First-principles data

The (1 0 1) facet of MnCo₄ (space group I4/m) (8.7 Å thick film) was studied in optPBE-vdW, where its density of states within about 0.2 eV of the Fermi level equals 1.375 states/eV per atom, its spin polarisation near the Fermi level equals -43.44 % and its largest spin moment on one atom equals 3.163 μB.

YScPd₂ (space group Fm3̄m) was studied in vdW-DF3-opt1, where its density of states within about 0.2 eV of the Fermi level equals 0.672 states/eV per atom and its mean Fermi velocity equals 5.952 10⁵ m/s.

The (1 1 0) facet of WIr₂Al (space group P4/mmm) (8.0 Å thick film) was studied in SCAN+rVV10, where its density of states within about 0.2 eV of the Fermi level equals 0.634 states/eV per atom.

Within MVS, the (1 0 0) facet of CaIrSn₃ (space group I4mm) (9.5 Å thick film) is found to have a density of states within about 0.2 eV of the Fermi level of 0.428 states/eV per atom.

Sc₄AgCu (space group P4/mmm) was studied in HISS, where its density of states within about 0.2 eV of the Fermi level equals 0.697 states/eV per atom, its spin polarisation near the Fermi level equals 11.10 % and its largest spin moment on one atom equals 0.475 μB.

Within r2SCAN meta-GGA, the (1 0 0) facet of Mg₂InBi (space group Pmmn) (10.6 Å thick film) (remark: doubtful: the cells may differ in a second way, such as a distortion that only some of them made, so their differences needn't come from the stated change) is found to have a density of states within about 0.2 eV of the Fermi level of 0.406 states/eV per atom.

Within LDA+SOC, the (0 0 1) facet of FePt₂ (space group I4/mmm) (5.7 Å thick film) is found to have a density of states within about 0.2 eV of the Fermi level of 1.105 states/eV per atom, a largest spin moment on one atom of 2.794 μB and a largest orbital moment on one atom, in size of 0.057 μB.

The (101̄0) facet of Zr₃Ti₃GeSi₂ (space group P6̄2m) (18.2 Å thick film) was studied in WC, where its density of states within about 0.2 eV of the Fermi level equals 0.868 states/eV per atom.

Within HSE12s, the (100) surface of Nb7Ru (space group I4/mmm) (11.4 Å film) (remark: doubtful) is found to have a density of states within about 0.2 eV of the Fermi level of 0.709 states/eV per atom.

Within DFT (PBEsol), the (0 0 1) facet of V₂Rh₃ (space group Immm) (20.6 Å thick film) is found to have a density of states within about 0.2 eV of the Fermi level of 1.106 states/eV per atom.

The (110) surface of Y2IrIn (space group P4/mmm) (4.9 Å film) was studied in BEEF-vdW, where its density of states within about 0.2 eV of the Fermi level equals 0.660 states/eV per atom.

Within DFT (PBEsol), the (1 1 0) facet of MgSc₃In₂ (space group P4/mmm) (10.0 Å thick film) is found to have a density of states within about 0.2 eV of the Fermi level of 1.083 states/eV per atom.

Within r2SCAN meta-GGA, the (112̄0) facet of AlB2-type tantalum diboride (space group P6/mmm) (7.7 Å thick film) is found to have a density of states within about 0.2 eV of the Fermi level of 0.224 states/eV per atom.

Within DFT (PBEsol), the (1 1 0) facet of CsCl-type LuCd (space group Pm3̄m) (15.3 Å thick film) is found to have a density of states within about 0.2 eV of the Fermi level of 0.986 states/eV per atom.

Within TASK, the (100) surface of SrIr2Si2 (space group I4/mmm) (4.1 Å film) is found to have a density of states within about 0.2 eV of the Fermi level of 0.500 states/eV per atom.

The (110) surface of Ca3AgIn2 (space group P4/mmm) (7.8 Å film) was studied in r2SCAN meta-GGA (remark: doubtful), where its density of states within about 0.2 eV of the Fermi level equals 0.559 states/eV per atom.